DFT results

At the HSE12 level, Ba3Sn2S7 (I4/mmm) shows a calculated E_gap of 0.00 eV.
At the GW (G₀W₀@HSE06) level, CaGeTe2 (Pm) shows a calculated E_gap of 1.37 eV.
According to PBEsol, TlInCd2F4Cl2 (I4mm) (at 2 GPa) has a calculated E_gap of 1.28 eV.
According to r2SCAN, VTa3Nb2C6 (P3m1) has a calculated E_gap of 0.00 eV.